First-principles data

rhombohedral lithium calcium oxide (Li4Ca3O5) (space group R-3m)
functional: r²SCAN
density: 2.88 g/cm³
energy above competing phases: 15 meV/atom
cohesive energy: 4.82 eV/atom